Simulation summary

When KAuO2 (space group C2/m) is calculated with HLE17, the m_e* is 1.24 m_0.